{"formula": "[NbOF5]²⁻(aq)", "case": "six-coordinate octahedral, total spin 0", "xc": "ωB97M-V/SMD//B3LYP-D4 with no outer waters", "intrinsic atomic orbital charge on Nb [e]": 1.97, "mean intrinsic atomic orbital charge per F ligand [e]": -0.63, "intrinsic atomic orbital charge on the oxo ligand [e]": -0.81}
{"formula": "an isolated pair of neutral Zn and Se atoms", "case": "lowest electronic state found, relative to the separate atoms", "xc": "scalar-relativistic Hartree-Fock", "remark": "not checked against measurements", "interaction energy (1.2 Å apart) [eV]": 41.52, "interaction energy (1.3 Å apart) [eV]": 26.80, "interaction energy (1.4 Å apart) [eV]": 17.26, "interaction energy (1.5 Å apart) [eV]": 10.96, "interaction energy (1.6 Å apart) [eV]": 6.794, "interaction energy (1.8 Å apart) [eV]": 2.318}
{"formula": "gaseous TiHCl2", "case": "name: dichlorohydridotitanium", "xc": "ωB97M-V//ωB97X-D3(BJ)", "Ti 3d share of the extra electron's orbital in the relaxed anion [%]": 92, "share of the extra electron's orbital in the relaxed anion that lies outside the free atoms' occupied shells [%]": 5, "root-mean-square radius of the extra electron's orbital in the relaxed anion [Å]": 1.1}
{"formula": "cubic NTa", "sg": "Fm-3m", "case": "randomly distributed Ta vacancies, 2.9 defects per 100 lattice sites, i.e. 6% of the Ta sublattice", "xc": "PBEsol", "remark": "the perfect host distorts too", "typical distance from Ta to the nearest Ta [Å]": 2.85, "typical distance from Ta to the nearest N [Å]": 2.14, "typical distance from N to the nearest N [Å]": 2.89}
{"formula": "initially bare Si(100), with buckled dimers (p(2×2)), after adsorbing 5.1 Br per nm²", "case": "reaction HBr(g) → Br(surface) + 1/2 H2(g), 1.18 nm² cell", "xc": "r²SCAN+rVV10", "remark": "this method missed its lab check on metals", "mean reaction energy (from zero up to this coverage) [eV]": -1.94}
{"formula": "InGaZnO4 (amorphous, low density, 5.53 g/cm³)", "case": "In atom (bonded to 5 O and 1 H; to 6 O without the defect; 1.95 Å from the defect) at an O vacancy holding one H (charge +1; as H on metal; the missing O was bonded to 2 In and 1 Ga; nearest metals In at 2.1 Å, In at 2.2 Å, Ga at 2.9 Å, Zn at 3.8 Å and Zn at 4.1 Å)", "xc": "LAK on r²SCAN geometries", "remark": "such values missed their lab check, which had only other elements; a learned potential made the glass", "quadrupole coupling C_Q of ¹¹⁵In [MHz]": 239}
{"formula": "reaction Ru(CH2CHCHCH2)(PhEt)* + O* → Ru(CH2CHCHCH2)* + cyclo[C(CH2CH3)CH(O)CHCHCHCH]* on Ru(10-15)", "case": "PhEt: ethylbenzene", "xc": "rev-vdW-DF2", "remark": "this method puts whole depositions too far uphill", "reaction energy (each species adsorbed separately) [eV]": -0.15}
{"formula": "CrB-type BTa", "case": "(111)-oriented single crystal, current in the (111) plane at 90° to [10-1], completely diffuse boundary scattering at the surfaces", "xc": "r²SCAN + a Boltzmann size-effect model", "remark": "not checked against measurements; its bulk resistivity comes from a calculation that missed its lab check", "thin-film resistivity at 295 K (5 nm thick) [μΩ cm]": 19.5, "thin-film resistivity at 295 K (10 nm thick) [μΩ cm]": 14.2, "thin-film resistivity at 295 K (20 nm thick) [μΩ cm]": 11.2}